monoclinic GaTe (space group C2/m) by PBE0@PBE -> computed bandgap 2.14 eV [experiment: band gap 1.69 eV (298 K)]
trigonal Sr-Zn-In compound Sr₂Zn₆In (space group P3̄m1, No. 164) by PBEsol -> computed bandgap 0.00 eV
triclinic barium rhodium fluoride (BaRh₂F₁₂) (space group P1̄, No. 2), two-dimensional structure, thickness 1 layer by r²SCAN+D3(BJ) -> computed bandgap 0.32 eV
orthorhombic Ti-Rh compound Ti₂Rh (space group Cmcm, No. 63), (001) face, slab thickness = 10.9 Å by r²SCAN+D3(BJ)-ATM -> computed bandgap 0.00 eV [experiment: bulk Ti2Rh (phase not stated): band gap 0 eV (a metal, no gap)]
cubic Y-Fe-Ga compound Y₃Fe₄Ga₄ (space group I4̄3m, No. 217), (001) face, slab thickness = 3.6 Å by HSE12 -> computed bandgap 0.00 eV
rhombohedral InZnPS (space group R3m, No. 160), (112̄0) face, slab thickness = 12.0 Å by PBEsol -> computed bandgap 1.48 eV
TiSbTe (space group Immm), (001) surface, 12.9 Å film by r2SCAN -> computed bandgap 0.00 eV
orthorhombic cobalt chromium arsenide (CoCrAs₂) (space group Pmn2₁, No. 31) by HSE06 -> computed bandgap 0.00 eV
rhombohedral cadmium mercury zinc sulfide (Cd₃HgZnS₅) (space group R3m, No. 160), (112̄0) face, slab thickness = 4.1 Å by SOGGA -> computed bandgap 1.98 eV
orthorhombic iron silicide (Fe₁₁Si) (space group Cmmm, No. 65), (010) face, slab thickness = 5.9 Å by PBEsol+DMFT -> computed bandgap 0.00 eV
cubic strontium uranium nickel oxide (Sr₂UNiO₆) (space group Fm3̄m, No. 225) by HSE06 -> computed bandgap 3.19 eV
orthorhombic Lu-Ni compound LuNi (space group Pnma, No. 62) by r2SCAN -> computed bandgap 0.00 eV